{"formula": "diffusion of P toward the bulk at the Al/Ni-terminated NiAl(110) surface", "case": "phosphorus at 1.4 atoms/nm², surface-to-subsurface, from the lowest-energy surface site to the lowest-energy site 2.15–4.3 Å deep", "xc": "rev-vdW-DF2", "remark": "not checked against measurements; the highest saddle was missed, so the barrier is only a lower bound; the saddle leads to a state with a displaced host atom", "pre-exponential factor at 300 °C [s⁻¹]": 2.9e+12}